Simulation summary

Q: What does HSE06 ΔSCF on r²SCAN+rVV10 geometries give for a surface C atom (bonded to 3 C, and to O of the adsorbate; 0.1 Å above the adsorbate-free surface's top heavy atom) beside reacted acetylacetone (enol) (split into C5H7O2 (on C) and H (on C)) on (2×1)-reconstructed bare diamond(100) surface with unbuckled dimers (at a coverage of 0.99/nm²) (remark: other products may be lower)?
A: The C 1s BE (vs. E_vac of the adsorbate-free surface, one-point calibration to experiment) is 291.92 eV and the ΔEB(C 1s) relative to the substrate line is 0.92 eV.